First-principles data

SiO on Si-terminated Mo3Si(110); RPBE//rev-vdW-DF2 (remark: the same calculation in rev-vdW-DF2 missed its lab check on binding energies); adsorption free energy in the harmonic approximation at 200 °C and 10 Pa: -0.94 eV; adsorption free energy in the harmonic approximation at 300 °C and 10 Pa: -0.70 eV; adsorption free energy in the harmonic approximation at 400 °C and 10 Pa: -0.46 eV
NO adsorbed on the Ru(0001)(2×2)-O surface with O in hcp hollows at 1/4 ML, undissociated, 0.99 molecules/nm²; r2SCAN+rVV10; total Bader charge summed over the adsorbate atoms, net of nuclear charge: -0.28 e; Δφ upon adsorption: 0.00 eV; magnitude of the net Hirshfeld spin moment on the adsorbate: 0.00 μB
gas-phase reaction Si(NMe2)3(NEt2) → Si(NHEt)(NMe2)3 + C2H4; transition-state theory on r2SCAN-D4//PBE0-D3(BJ) (remark: not checked against measurements); log10 of the high-pressure-limit unimolecular rate constant k∞ in s⁻¹ at 200 °C: -17.8; log10 of the high-pressure-limit unimolecular rate constant k∞ in s⁻¹ at 300 °C: -12.4; log10 of the high-pressure-limit unimolecular rate constant k∞ in s⁻¹ at 400 °C: -8.5
heavily phosphorus-doped 3C-SiC (F-43m, doping concentration 1.8×10²¹ cm⁻³, 3.7% C-site substitution), neutral dopants on a regular lattice, r2SCAN cell of the dopant-free crystal, SOC off; HSE06 on r2SCAN geometries (remark: not checked against measurements); number of free electrons per dopant atom: 1; calculated energy gap of the pure host crystal: 2.224 eV
ionizing collision of an electron with a free BeO molecule yielding Be + O⁺ + 2e; ωB97M-V//ωB97X-D3(BJ) (remark: not checked against measurements); thermochemical threshold at 0 K: 18.26 eV
layered hexagonal (held flat) ZnO with Mg on 50% of the cation sites, with the dopants filling whole columns along c, stress-free, Zn24Mg24O48 cell; r2SCAN+rVV10 (remark: not checked against measurements); relative energy (wurtzite phase = 0): 6.7 meV per formula unit
the reaction Ir(EtCp)(chd)(g) + 13 HCOOH(g) → Ir(s) + 26 CO(g) + 43/2 H2(g), chd: 1,3-cyclohexadiene; optB88-vdW//rev-vdW-DF2 (remark: this method missed its lab check, putting depositions too far uphill); reaction energy (electronic): 29.46 eV; free energy of reaction, ΔGr, at 200 °C and a partial pressure of 1 bar for each gas: 1.55 eV; free energy of reaction, ΔGr, at 300 °C and a partial pressure of 1 bar for each gas: -3.10 eV; free energy of reaction, ΔGr, at 400 °C and a partial pressure of 1 bar for each gas: -7.78 eV
gas-phase dissociative ionization e⁻ + MoO2Cl2(OMe2) → MoOCl2(OMe2) + O⁺ + 2 e⁻; B2GP-PLYP-D3(BJ)//ωB97X-D3(BJ) (remark: not checked against measurements); thermochemical threshold at 0 K: 19.69 eV
tetragonal Hf0.5Zr0.5O2 in P42/nmc with Al at 6.25% of the cation sites, compensating O vacancies at 1.56% and non-compensating O vacancies at 1.56% of the O sites, zero pressure, one Hf15Zr15Al2O62 SQS; LDA (remark: the same calculation in r2SCAN+rVV10 missed its lab check; the cell is held, and may deform if free; linear only in small fields; functionals disagree widely); average low-frequency dielectric constant at constant strain: 43.8; minimum principal value of the static relative permittivity tensor at fixed strain: 20.6; intermediate principal static κ at fixed strain: 47.1; largest principal static dielectric constant at fixed strain: 63.8
HCl on fluorinated monoclinic ZrO2(-111) with 18.0 F/nm², undissociated, 0.75 molecules/nm²; r2SCAN+rVV10 (remark: not checked against measurements; the surface is metastable, as it has a lower form; a bond of the surface opens); E_slab+ads − E_slab − E_ads,free: -0.39 eV
non-crystalline Al2O3 carrying 7.2 OH per nm² of surface, C atom (bonded to 3 H and N; one of 3 alike) of intact adsorbed NMe3, adsorption density 0.90 nm⁻²; r2SCAN on r2SCAN+rVV10 geometries (remark: one small patch, and a learned potential made the glass; the surface is metastable, as it has a lower form); ground-state Bader charge of C: 0.24 e; Bader charge on C in the core-hole state, including the charge of the hole: -0.79 e; increase in the adsorbate's Bader electron population with the core hole (an overestimate of the charge transfer): 0.09; initial-state C 1s CLS range over like atoms (max − min): 0.21 eV
4H-SiC (P63mc), O on C's site, 4H polytype, charge +1, spin 1/2, on the hexagonal site of C, about Cs symmetry, nucleus: C with 4 Si at 1.88 to 1.90 Å, 4.59 Å from the atom with the most spin, mean of 2 alike; HSE06; smallest-magnitude principal value of the ¹³C hyperfine tensor: 17.4 MHz; middle principal component of the carbon-13 HFC tensor (ordered by magnitude): 17.5 MHz; largest-magnitude principal value of the ¹³C hyperfine tensor: 20.4 MHz; core contribution to A_iso(¹³C): -0.50 MHz
a-In–Ga–Zn–O with cation ratio In:Ga:Zn = 4:2:3, Zn atom (neighbours O at 1.91, 2.02, 2.14 and 2.22 Å; H at 1.76 Å; nearest metal Zn at 2.72 Å; 1.76 Å from the defect) at interstitial H (charge -1; as H on metal; nearest metals Zn at 1.8 Å, In at 1.9 Å, Zn at 3.0 Å, Zn at 3.1 Å and In at 3.2 Å); r2SCAN (remark: such values missed their lab check; a learned potential made the glass; usually not the lowest form at this charge); ⁶⁷Zn quadrupolar coupling constant C_Q: -22.7 MHz; η (EFG): 0.62
monoclinic HfO2(-111) hydroxylated to 2.3 bridged and 2.3 terminal OH groups/nm², O atom (bonded to H and C; accepting an H bond from O) of intact adsorbed hexafluoroacetylacetone (enol), adsorption density 0.76 nm⁻²; PBEsol ΔSCF on r2SCAN+rVV10 geometries (remark: its lab check passed, but had no case like this; at best metastable, as a reacted form is lower; a bond of the surface opens); EB(O 1s) (adsorbate-free surface E_vac = 0, calibrated to one experimental line): 538.72 eV; EB(O 1s) − EB(substrate O 1s): 3.38 eV
antipolar orthorhombic (Pbca) ZrO2 doped with 6.25 cat.% Ge, film constrained in plane to the (111) net of the polar phase, biaxially strained by +1%, own lowest-energy orientation, alloy modeled by one Zr30Ge2O64 SQS; r2SCAN+rVV10; mean net Bader charge of Ge: 2.48 e; mean net Bader charge of Zr: 2.69 e; mean net Bader charge of O: -1.34 e
gaseous WCl5(NEt2); PBE0-D3(BJ); shortest W-Cl bond in the coordination sphere of the central atom: 2.303 Å; maximum centre–ligand W–Cl bond distance: 2.327 Å; d_W-N (central atom-ligand bond): 1.928 Å; IAO net atomic charge on the central tungsten atom: 1.41 e; Bader charge of the central W atom: 2.62 e